Calculated properties

We ran HSE06 hybrid DFT on Ti4SnO10 (P-1) and found that its calculated min. direct gap is 3.45 eV, its calculated band gap with SOC is 3.45 eV and its calculated smallest same-k valence-to-conduction gap with SOC is 3.45 eV.
We ran r2SCAN+rVV10 on CsCrP2SeS6 (C2) and found that its Néel temperature TN is 12 K, its T_MFA is 26 K, its Curie–Weiss θ is -32 K, its bandwidth of the spin-wave dispersion is 5.1 meV, its maximum magnon velocity v_max is 3.6 km s⁻¹ and its lowest spin-wave speed c_min is 0.53 km s⁻¹.
We ran r2SCAN+rVV10 on Ba2GaTiTe5 (Cmc21) and found that its distance between the nearest gallium and tellurium atoms is 2.57 Å, its distance between the nearest titanium and tellurium atoms is 2.73 Å and its distance between the nearest barium and tellurium atoms is 3.45 Å.
When CsAcMo2O7 (P4/mmm) is calculated with r2SCAN+U, the molybdenum electric field gradient (Vzz) is 6.27 ×10²¹ V/m², the ηQ(Mo) is 0.00, the Mo quadrupolar coupling magnitude is 3.33 MHz and the highest-frequency Mo NQR line is 1.00 MHz.
When CsAg2SnCl8 (P-1) is calculated with r2SCAN+rVV10, the 5p-projected electron count per Sn site in the occupied bands is 1.8, the 3p-projected electron count per Cl site in the occupied bands is 5.5 and the Cl 3p-band center vs. VBM (occupied states) is -2.49 eV.
We ran r2SCAN meta-GGA on Ho5Re2O12 (C2/m) and found that its elastic constant C11 is 331 GPa, its elastic constant C12 is 110 GPa, its elastic constant C13 is 134 GPa, its elastic constant C22 is 354 GPa, its elastic constant C23 is 92.7 GPa and its elastic constant C33 is 319 GPa.
When CaIr2O6 (Pnma) is calculated with r2SCAN meta-GGA, the 5d-projected electron count per Ir site in the occupied bands is 6.4, the Ir 5d-band center vs. EF (occupied states) is -4.39 eV, the 2p-projected electron count per O site in the occupied bands is 4.9 and the O 2p-band center vs. EF (occupied states) is -4.30 eV.
When Nd2O3 (neodymium oxide) (P-3m1) is calculated with r2SCAN meta-GGA, the 5d-projected electron count per Nd site in the occupied bands is 1.3, the Nd 5d-band center vs. VBM (occupied states) is -2.04 eV, the 2p-projected electron count per O site in the occupied bands is 4.9 and the O 2p-band center vs. VBM (occupied states) is -1.39 eV.